{"compound": "hydroxylated monoclinic HfO₂(-111) surface (2.3 terminal OH/nm², 2.3 bridging OH/nm²)", "system": "Hf atom (in C13H17Hf; bonded to 11 C, and to O of the surface) of the adsorbed product of the step O-H* + Hf(MeCp)2Me(OMe) → O-Hf(MeCp)2Me* + MeOH, coverage = 0.76/nm2", "method": "PBEsol ΔSCF on r²SCAN+rVV10 geometries", "remark": "not checked against measurements; the product may have lower forms; less sure for a transition metal in a compound", "core-level Hf 4f7/2 binding-energy shift (relative to Hf bonded to O and 11 C in gaseous Hf(MeCp)2Me(OMe)) [eV]": -0.30}